Calculated properties

Si–Si backbond rupture by HF2⁻ in an aqueous medium at a Si(100) site modeled as SiF2-Si on an edge of a Si10 cage with H termination (3 further explicit waters, etchant at 1 mol/L, associative path) was studied in ωB97M-V/C-PCM//B3LYP-D4 (remark: this method missed its lab check; the change with temperature is unreliable; rough, as its top isn't a saddle), where its log₁₀(k_TST/s⁻¹) per bond (80 °C, [etchant] = 1 M) equals 5.5.
Within PBE0-D3(BJ)/SMD//B3LYP-D4, aqueous-phase Si-N cleavage by HF + HCl in SiF3-N(SiH3)2 (SiN cluster model) (3 further explicit waters, etchant at 1 mol/L, its parts already together, associative path) (remark: this method missed its lab check; the change with temperature is unreliable; ωB97M-V's Si-N barriers are far below those from measured etch rates) is found to have a per-bond log10 TST rate (rate in s⁻¹) for 1 M preassociated etchant at T = 80 °C of 4.1.
Within DLPNO-CCSD(T)/CBS//B3LYP-D4 plus ωB97M-V/SMD solvation, the aqueous cleavage of the Si-C bond of SiF3-CH3 (a cluster model of a low-k organosilicate) by OH⁻ (4 further explicit waters, etchant at 1 mol/L, associative path) (remark: this method missed its lab check; the change with temperature is unreliable) is found to have a log₁₀(k_TST/s⁻¹) per bond (80 °C, [etchant] = 1 M) of -8.7.
Within PBE0-D3(BJ)/SMD//B3LYP-D4, aqueous-phase Si–O bond scission via O-attack of NH2OH on the SiO2 model cluster Si(OH)3-OSiH3 (3 further explicit waters, etchant at 1 mol/L, associative path) (remark: this method missed its lab check; the change with temperature is unreliable) is found to have a log₁₀(k_TST/s⁻¹) per bond (80 °C, [etchant] = 1 M) of -1.6.
Within LC-ωPBE-D3(BJ)/SMD//B3LYP-D4, the aqueous cleavage of the P-O bond of [P(O)(OH)2-OP(O)2(OH)]⁻ by water (3 further explicit waters, in pure water, direct path with no adduct) (remark: this method missed its lab check; the change with temperature is unreliable) is found to have a log10 of the Eyring rate constant per bond (s⁻¹) in pure water at 80 °C of -6.1 and a log10 of the Eyring rate constant per bond (s⁻¹) in pure water at 160 °C of -2.9.
the NH3-promoted aqueous-phase hydrolysis of the Si-O linkage in the Si(OH)2F-OSi(OH)3 cluster representing SiO2 (3 further explicit waters, etchant at 1 mol/L, associative path) was studied in LC-ωPBE-D3(BJ)/SMD//B3LYP-D4 (remark: this method missed its lab check; the change with temperature is unreliable), where its log₁₀(k_TST/s⁻¹) per bond (80 °C, [etchant] = 1 M) equals 4.7.
Within LC-ωPBE-D3(BJ)/SMD//B3LYP-D4, acidic Sn–O hydrolysis (cluster: Sn(OH)3-OSn(OH)3, model for: SnO2, etchant: aq. H3O⁺) (2 further explicit waters, etchant at 1 mol/L, hydrolysis) (remark: this method missed its lab check; the change with temperature is unreliable; the metal has fewer neighbors than in many solids, so may react far more easily than its film; the metal may hold too few waters; ωB97M-V's barriers on metals are below measured ones; forms with a further bridge, which can be much lower, were left out) is found to have a log₁₀(k_TST/s⁻¹) per bond (80 °C, [etchant] = 1 M) of 4.5 and a log₁₀(k_TST/s⁻¹) per bond (160 °C, [etchant] = 1 M) of 5.9.
Si–C acid hydrolysis by H3O⁺(aq) in SiC or SiCO modeled as a Si(OH)2F-CH2SiH3 cluster (3 further explicit waters, etchant at 1 mol/L, direct path with no adduct) was studied in DLPNO-CCSD(T)/CBS//B3LYP-D4 plus ωB97M-V/SMD solvation (remark: this method missed its lab check; the change with temperature is unreliable; probably too high, as the hydronium must stay beside the bond), where its log₁₀(k_TST/s⁻¹) per bond (80 °C, [etchant] = 1 M) equals -15.1 and its log₁₀(k_TST/s⁻¹) per bond (160 °C, [etchant] = 1 M) equals -11.8.
Ge cluster model Ge(OH)3-GeH3 undergoing Ge-Ge oxidation by HO2⁻ in water (3 further explicit waters, etchant at 1 mol/L, multistep oxidation) was studied in LC-ωPBE-D3(BJ)/SMD//B3LYP-D4 (remark: this method missed its lab check; the change with temperature is unreliable; ωB97M-V's barriers for Ge and SiGe are far above those from measured etch rates), where its log₁₀(k_TST/s⁻¹) per bond (80 °C, [etchant] = 1 M) equals -3.8.
Within ωB97M-V/C-PCM//B3LYP-D4, Si–N bond cleavage by H2O, aided by H2PO4⁻(aq), in the Si(NH2)2F-NHSiH3 cluster model of silicon nitride (3 further explicit waters, etchant at 1 mol/L, associative path) (remark: this method missed its lab check; the change with temperature is unreliable; ωB97M-V's Si-N barriers are far below those from measured etch rates) is found to have a log₁₀(k_TST/s⁻¹) per bond (80 °C, [etchant] = 1 M) of 5.4 and a log₁₀(k_TST/s⁻¹) per bond (160 °C, [etchant] = 1 M) of 4.9.
Within ωB97M-V/C-PCM//B3LYP-D4, the aqueous cleavage of the Si-O bond of SiF3-OSi(CH3)3 (a cluster model of a silylated oxide or low-k film) by water (3 further explicit waters, in pure water, associative path) (remark: this method missed its lab check; the change with temperature is unreliable; a lower path may exist) is found to have a log10 of the Eyring rate constant per bond (s⁻¹) in pure water at 80 °C of -0.2 and a log10 of the Eyring rate constant per bond (s⁻¹) in pure water at 160 °C of 0.9.
Within ωB97M-V/C-PCM//B3LYP-D4, the aqueous cleavage of the Ti-O bond of TiF3-OTi(OH)3 (a cluster model of TiO2) by F⁻ (3 further explicit waters, etchant at 1 mol/L, a path on which the metal first binds the new group) (remark: this method missed its lab check; the change with temperature is unreliable; the metal has fewer neighbors than in many solids, so may react far more easily than its film; the metal may hold too few waters; ωB97M-V's barriers on metals are below measured ones; forms with a further bridge, which can be much lower, were left out) is found to have a log₁₀(k_TST/s⁻¹) per bond (80 °C, [etchant] = 1 M) of 4.3.
Within LC-ωPBE-D3(BJ)/SMD//B3LYP-D4, Al–Sb bond cleavage in Al(OH)2(H2O)-SbH2 (a cluster model of AlSb) by HF in aqueous solution (3 further explicit waters, etchant at 1 mol/L, a path on which the metal first binds the new group) (remark: this method missed its lab check; the change with temperature is unreliable; the metal has fewer neighbors than in many solids, so may react far more easily than its film; the metal may hold too few waters; ωB97M-V's barriers on metals are below measured ones) is found to have a log₁₀(k_TST/s⁻¹) per bond (80 °C, [etchant] = 1 M) of 7.5.
Within ωB97M-V/C-PCM//B3LYP-D4, Si-Ge bond oxidation in SiGe (modeled as a SiH2(OH)-Ge(SiH3)3 cluster) by peracetic acid (PAA) in aqueous solution (3 further explicit waters, etchant at 1 mol/L, multistep oxidation) (remark: this method missed its lab check; the change with temperature is unreliable; ωB97M-V's barriers for Ge and SiGe are far above those from measured etch rates) is found to have a log₁₀(k_TST/s⁻¹) per bond (80 °C, [etchant] = 1 M) of -1.5.
Within r²SCAN-D4/SMD//B3LYP-D4, the aqueous cleavage of the Si-F bond of Si(SiH3)3-F (a cluster model of silicon after a halogen's etch) by water (6 further explicit waters, in pure water, associative path) (remark: this method missed its lab check; the change with temperature is unreliable) is found to have a log10 of the Eyring rate constant per bond (s⁻¹) in pure water at 80 °C of 3.8 and a log10 of the Eyring rate constant per bond (s⁻¹) in pure water at 160 °C of 3.7.
the aqueous cleavage of the In-As bond of In(OH)2(H2O)-AsH2 (a cluster model of InAs) by water (3 further explicit waters, in pure water, hydrolysis) was studied in PBE0-D3(BJ)/SMD//B3LYP-D4 (remark: this method missed its lab check; the change with temperature is unreliable; the metal has fewer neighbors than in many solids, so may react far more easily than its film; the metal may hold too few waters; ωB97M-V's barriers on metals are below measured ones), where its log10 of the Eyring rate constant per bond (s⁻¹) in pure water at 80 °C equals -0.5 and its log10 of the Eyring rate constant per bond (s⁻¹) in pure water at 160 °C equals 0.2.